crystal	space group	case	functional	remark	result
CuPt-ordered In2AsP	R3m	As on In's site, site 3a at 0 0 0, in the growth that favours it most	r2SCAN+rVV10 with HSE06 band edges	further charges may be stable	E_f(q = +2, E_F = E_VBM) 0.36 eV; E_f(q = +1, E_F = E_VBM) 0.81 eV; E_f(q = 0, E_F = E_VBM) 1.58 eV
GaTi3N2	P6_3/mmc, hexagonal	dilute boron at the nitrogen position	r2SCAN meta-GGA	with a chemical potential of -3.37 eV for the replaced atom	solution energy E_sol (elemental solute reference) -0.88 eV
quartz (SiO2)	P3_221, trigonal	defect pair of magnesium at the silicon position and boron at the silicon position	HSE06 hybrid DFT	the host may rearrange around B_Si–Mg_Si(+2)	charge-state transition level (0/+2) referenced to the VBM 0.10 eV; charge-state transition level (0/+2) under the CBM 7.69 eV
Ag2HgGeS4	I-42m, tetragonal	mercury antisite on the silver site	r2SCAN with HSE06 band edges	-	charge-state transition level (0/+1) referenced to the VBM 1.22 eV; donor ionization energy (0/+1) 0.01 eV
Ba5Mn3O12F	P6_3/m, hexagonal	(0001) surface, terminated by half a plane of Ba, with 3 O beneath	r2SCAN+U	-	sphere-integrated magnetic moment of the topmost manganese atoms 1.53 μB
trigonal Y2O2S	-	nitrogen at the sulfur position	r2SCAN with HSE06 band edges	-	charge-state transition level (0/+1) referenced to the VBM 0.82 eV; donor ionization energy (0/+1) 3.31 eV; acceptor ionization energy (-1/0) 1.51 eV; charge-state transition level (-1/0) under the CBM 2.63 eV
SrBe2N2	I4/mcm	interstitial Be, in the growth that favours it most	r2SCAN with HSE06 band edges	further charges may be stable	E_f(q = +2, E_F = E_VBM) -2.48 eV; E_f(q = +1, E_F = E_VBM) 0.08 eV
K2TeI6	P2_1/c, monoclinic	potassium vacancy defect, chemical potentials set by the host's decomposition products	r2SCAN+rVV10 with HSE06 band edges	further charges may be stable	E_form (E_F at midgap) 0.54 eV
γ-BiB3O6	P21/c	Pb on Bi's site	HSE06 hybrid DFT	-	charge-state transition level (0/+1) referenced to the VBM 0.43 eV; donor ionization energy (0/+1) 4.51 eV; acceptor ionization energy (-1/0) 0.92 eV; charge-state transition level (-1/0) under the CBM 4.02 eV
diamond-cubic Ge	-	molybdenum diffusing interstitially, q = +1, unpaired electrons: 1	r2SCAN meta-GGA	The search reached its limit of time before it had tried every likely hop, so a lower path is likelier than usual; The program warned of excitonic_instability at the lowest form or on the highest hop, so an electronic state may not be the lowest; If the spin changes on the way, to 3 unpaired electrons, the barrier in r2SCAN could be as low as 0.68 eV; If the spin changes on the way, to 5 unpaired electrons, the barrier in r2SCAN in the smaller cell could be as low as 0.83 eV	migration barrier in all three dimensions 1.00 eV
CuAlTeS	Cc, monoclinic	sulfur antisite on the tellurium site	r2SCAN with HSE06 band edges	-	PL band width W(300 K) for hole capture by the -2 state 0.33 eV
beta-WO3	Pbcn, orthorhombic	interstitial lithium	HSE06 hybrid DFT	-	charge-state transition level (0/+1) referenced to the VBM 2.88 eV; donor ionization energy (0/+1) 0.00 eV
Ga4SbAs3	P-43m, cubic	arsenic vacancy defect, under the most favorable growth conditions for the defect	r2SCAN+rVV10 with HSE06 band edges	-	E_f(q = +3, E_F = E_VBM) 2.79 eV; E_f(q = +2, E_F = E_VBM) 2.70 eV; E_f(q = +1, E_F = E_VBM) 1.98 eV; E_f(q = -1, E_F = E_VBM) 2.34 eV; E_f(q = -2, E_F = E_VBM) 3.77 eV
LaAgZnAs2	P3m1, trigonal	(11-20) surface, LaAgZnAs2-terminated, with LaAgZnAs2 beneath, from the bulk band edges	r2SCAN meta-GGA	-	CBM depth below vacuum 3.33 eV
GaSiAsS	P3m1, trigonal	-	r2SCAN+rVV10	-	theoretical bandgap in the monolayer limit 2.45 eV; theoretical lowest single-layer direct bandgap 2.79 eV
Sr2PtCuP2	P-6m2	(10-12) surface, ending in PtP over 2 Sr	r2SCAN meta-GGA	-	work function φ 3.67 eV